Computed values

Q: What does r²SCAN+rVV10 give for the band of the O-H stretch of weakly hydrogen-bonded OH bonded to Si (the higher in wavenumber of 2 such; one mode per cell) at the reacting site before the step Hf-O-H* + AlMe3 → Hf-O-AlMe2* + CH4 (earlier: HfCl4 binds at O-H and loses Cl as HCl, then H2O replaces the grafted group's Cl with OH, releasing HCl (three times)) on α-cristobalite SiO2(101) with 4.9 single silanols per nm² (1.6 nm² cell) (remark: not checked against measurements)?
A: The IR intensity per cell with the field normal to the surface is 3.5 km/mol.

Q: What does PBEsol give for the band of the skeletal bend at C bonded to C and two O (mixed with the skeletal bend at C bonded to C and three F; one mode per cell) at the reacting site after the step OH* + CF3COOH → O2CCF3* + H2O on hydroxylated monoclinic HfO2(-111) with terminal and bridging OH densities of 2.3 and 2.3 nm⁻² respectively (1.3 nm² cell) (remark: not checked against measurements; the product may have lower forms)?
A: The IR intensity per cell with the field normal to the surface is 0.8 km/mol.